At the r2SCAN ΔSCF on r2SCAN+rVV10 geometries level, a surface Ti atom (bonded to 7 Si, and to F of the adsorbate; 0.2 Å above the adsorbate-free surface's top heavy atom; one of 2 alike) beside reacted XeF2 (split into Xe (on Ti) and 2 × F (on Ti)) on bare C54-TiSi2(001) (coverage 0.64 per nm²) (remark: its lab check passed, but had no case like this; the thin slab distorts; the surface is metastable, as it has a lower form; other products may be lower) shows a Ti 2p3/2 BE shift from the substrate signal of 1.13 eV, a ΔBE_initial(Ti 2p3/2) vs. substrate peak of 1.34 eV and a final-state (screening) contribution to the Ti 2p3/2 binding energy shift from the substrate line of -0.21 eV.
At the r2SCAN ΔSCF on r2SCAN+rVV10 geometries level, a surface Ti atom (bonded to 5 N, and to O of the adsorbate; 0.2 Å above the adsorbate-free surface's top heavy atom) beside intact adsorbed butanal on bare, unpassivated (100) TiN (θ = 0.86 nm⁻²) (remark: its lab check passed, but had no case like this) shows a Ti 2p3/2 BE shift from the substrate signal of 0.76 eV, a ΔBE_initial(Ti 2p3/2) vs. substrate peak of 0.59 eV and a final-state (screening) contribution to the Ti 2p3/2 binding energy shift from the substrate line of 0.17 eV.